As4Se3S3, sheet by DFT-PBEsol => conduction-band effective mass 0.90 m_e
trigonal PtPdS2 (space group P-3m1) by DFT-PBEsol (remark: doubtful: the cell is unstable against strain in DFT) => c11 156.6 GPa, c12 151.6 GPa, c13 123.1 GPa, c33 214.4 GPa, c44 -17.71 GPa
Ge2HfTiO6 (space group I4mm), at 6 GPa by DFT (LDA) => computed bandgap 1.47 eV
CaCl2 (space group Fm-3m) by DFT-PBEsol (remark: without LO-TO splitting) => maximum zone-center phonon frequency (no LO-TO splitting) 194 cm⁻¹